First-principles data

Within WC, LaAu3As2 (C2/m) is found to have a calculated band gap of 0.00 eV.
Within HSE06+D3, C14H24Si2 (C2/m) (at 2 GPa) is found to have a calculated band gap of 5.51 eV.